Calculated properties

NbTaO$_{5}$ (space group Cm, no. 8) by PBE => conduction-band effective mass 0.61 m₀